HSE06 hybrid DFT run on Si3C2 (space group Cm, No. 8), -0.8% (001) biaxial strain finished: volume = 11.6 Å³/atom